{"compound": "fcc Cu Σ3(112)[1-10] symmetrical tilt grain boundary with Ta solute", "system": "solute concentration at the boundary of 1 atom/0.63 nm²", "method": "r²SCAN", "remark": "not checked against measurements", "surface binding energy of the solute relative to a substitutional site in bulk Cu, negative for binding, at the most stable site on either fracture surface [eV]": -0.14}